Simulation summary

Crystal; Case; Method; Remark; Result
(0001) face of bare ruthenium; ordered monolayer of the carboxylic acid C13H23F3O2 (R-COOH → RCOO* + ½ H2, R = 12,12,12-trifluorododecyl), surface density 3.17 molecules per nm², 1 in each cell; rev-vdW-DF2; -; "number of gauche dihedrals in the tail chains 0 per cell; average number of bonds to the surface 2 per molecule; bond length ⟨r(O_mol–Ru_surf)⟩ 2.09 Å"
bare TiN(100); ordered monolayer of the thiol C11H24S (R-SH → RS* + ½ H2, R = undecyl), 3.74 molecules per nm², 1 per cell; rev-vdW-DF2; -; "number of gauche dihedrals in the tail chains 0 per cell; average number of bonds to the surface 2 per molecule; bond length ⟨r(S_mol–Ti_surf)⟩ 2.63 Å"
bare Cu2O(111); ordered monolayer of the phosphonic acid C11H23O3P (R-PO(OH)2 → RPO3H* + H*, R = undec-10-enyl, H* on a surface anion), 3.23 molecules per nm², 1 per cell; rev-vdW-DF2; "a non-stoichiometric surface may be more stable; includes a rearrangement of the surface"; "number of gauche dihedrals in the tail chains 0 per cell; average number of bonds to the surface 1 per molecule; d(O_mol–Cu_surf) 1.85 Å"
(111) face of bare copper; ordered monolayer of the phosphonic acid C11H25O3P (R-PO(OH)2 → RPO3H* + ½ H2, R = undecyl), surface density 5.21 molecules per nm², 2 in each cell; rev-vdW-DF2; -; "number of gauche dihedrals in the tail chains 0 per cell; average number of bonds to the surface 2.5 per molecule; bond length ⟨r(O_mol–Cu_surf)⟩ 2.08 Å"
pristine m-HfO2(001); ordered monolayer of the phosphonic acid C12H27O3P (R-PO(OH)2 → RPO3H* + H*, R = dodecyl, H* on a surface anion), surface density 3.79 molecules per nm², 1 in each cell; rev-vdW-DF2; includes a rearrangement of the surface; "number of gauche dihedrals in the tail chains 0 per cell; average number of bonds to the surface 3 per molecule; bond length ⟨r(O_mol–Hf_surf)⟩ 2.29 Å"
bare (101)-oriented anatase TiO2 substrate; ordered monolayer of the carboxylic acid C11H5F17O2 (R-COOH → RCOO* + H*, R = 1H,1H,2H,2H-perfluorodecyl, H* on a surface anion), surface density 2.07 molecules per nm², 2 in each cell; rev-vdW-DF2; -; "number of gauche dihedrals in the tail chains 1 per cell; average number of bonds to the surface 2 per molecule; bond length ⟨r(O_mol–Ti_surf)⟩ 2.07 Å"
bare α-Al2O3(0001) slab; ordered monolayer of the thiol C11H24OS (R-SH → RS* + H*, R = 11-hydroxyundecyl, H* on a surface anion), surface density 5.11 molecules per nm², 1 in each cell; rev-vdW-DF2; -; "number of gauche dihedrals in the tail chains 0 per cell; average number of bonds to the surface 1 per molecule; d(S_mol–Al_surf) 2.22 Å"
bare Rh(111); ordered monolayer of the thiol C18H38S (R-SH → RS* + ½ H2, R = octadecyl), 5.36 molecules per nm², 1 per cell; rev-vdW-DF2; -; "number of gauche dihedrals in the tail chains 0 per cell; average number of bonds to the surface 3 per molecule; bond length ⟨r(S_mol–Rh_surf)⟩ 2.45 Å"
(111) face of bare gold; ordered monolayer of the alkyne C10H18 (R-C≡CH → RCC* + ½ H2, R = octyl), surface density 5.49 molecules per nm², 2 in each cell; rev-vdW-DF2; without the herringbone reconstruction; "number of gauche dihedrals in the tail chains 0 per cell; average number of bonds to the surface 2.5 per molecule; bond length ⟨r(C_mol–Au_surf)⟩ 2.24 Å"
bare Ag(111); ordered monolayer of the phosphonic acid C12H27O3P (R-PO(OH)2 → RPO3H* + ½ H2, R = dodecyl), 3.47 molecules per nm², 1 per cell; rev-vdW-DF2; -; "number of gauche dihedrals in the tail chains 0 per cell; average number of bonds to the surface 3 per molecule; bond length ⟨r(O_mol–Ag_surf)⟩ 2.40 Å"
(110) face of bare molybdenum; ordered monolayer of the phosphonic acid C12H27O3P (R-PO(OH)2 → RPO3H* + ½ H2, R = dodecyl), surface density 4.77 molecules per nm², 1 in each cell; rev-vdW-DF2; -; "number of gauche dihedrals in the tail chains 0 per cell; average number of bonds to the surface 3 per molecule; bond length ⟨r(O_mol–Mo_surf)⟩ 2.27 Å"
(0001) face of bare cobalt; ordered monolayer of the phosphonic acid C12H27O3P (R-PO(OH)2 → RPO3* + H2, R = dodecyl), surface density 3.81 molecules per nm², 1 in each cell; rev-vdW-DF2; -; "number of gauche dihedrals in the tail chains 0 per cell; average number of bonds to the surface 3 per molecule; bond length ⟨r(O_mol–Co_surf)⟩ 1.91 Å"
H-terminated Si(111) (one H per surface Si atom); ordered monolayer of the alkene C13H26 (Si-H* + R-CH=CH2 → Si-CH2CH2R*, R = undecyl), surface density 3.13 molecules per nm², 2 in each cell; rev-vdW-DF2; -; "number of gauche dihedrals in the tail chains 0 per cell; average number of bonds to the surface 1 per molecule; bond length ⟨r(C_mol–Si_surf)⟩ 1.92 Å"
pristine m-ZrO2(-111); ordered monolayer of the carboxylic acid C9H18O2 (R-COOH → RCOO* + H*, R = octyl, H* on a surface anion), surface density 2.25 molecules per nm², 1 in each cell; rev-vdW-DF2; -; "number of gauche dihedrals in the tail chains 0 per cell; average number of bonds to the surface 2 per molecule; bond length ⟨r(O_mol–Zr_surf)⟩ 2.21 Å"
SiO2(0001) (α-quartz, 9.7 geminal SiOH/nm²); ordered monolayer of the aminosilane C16H34F3NSi (O-H* + R-SiMe2(NMe2) → O-SiMe2R* + HNMe2, R = 12,12,12-trifluorododecyl), surface density 3.25 molecules per nm², 2 in each cell; rev-vdW-DF2; -; "number of gauche dihedrals in the tail chains 0 per cell; average number of bonds to the surface 1 per molecule; bond length ⟨r(Si_mol–O_surf)⟩ 1.69 Å"
4H-SiC(0001), with one OH on each top Si atom; ordered monolayer of the silanetriol C18H40O3Si (O-H* + R-Si(OH)3 → O-Si(OH)2R* + H2O, R = octadecyl), surface density 4.07 molecules per nm², 1 in each cell; rev-vdW-DF2; "on the hexagonally stacked one of this polytype's two terraces; the silanes aren't cross-linked"; "number of gauche dihedrals in the tail chains 0 per cell; average number of bonds to the surface 1 per molecule; d(Si_mol–O_surf) 1.66 Å"
(111) face of bare iridium; ordered monolayer of the phosphonic acid C12H27O3P (R-PO(OH)2 → RPO3H* + ½ H2, R = dodecyl), surface density 3.93 molecules per nm², 1 in each cell; rev-vdW-DF2; -; "number of gauche dihedrals in the tail chains 0 per cell; average number of bonds to the surface 2 per molecule; bond length ⟨r(O_mol–Ir_surf)⟩ 2.16 Å"
(110) face of bare tungsten; ordered monolayer of the sulfonic acid C4H10O3S (R-SO3H → RSO3* + ½ H2, R = butyl), surface density 4.04 molecules per nm², 2 in each cell; rev-vdW-DF2; -; "number of gauche dihedrals in the tail chains 0 per cell; average number of bonds to the surface 3 per molecule; bond length ⟨r(O_mol–W_surf)⟩ 2.25 Å"
pristine m-WO3(001); ordered monolayer of the phosphonic acid C11H25O4P (R-PO(OH)2 → RPO3H* + H*, R = 11-hydroxyundecyl, H* on a surface anion), surface density 3.69 molecules per nm², 2 in each cell; rev-vdW-DF2; protons moved, so the layer isn't quite the equation's product; "number of gauche dihedrals in the tail chains 0 per cell; average number of bonds to the surface 1 per molecule; bond length ⟨r(O_mol–W_surf)⟩ 2.18 Å"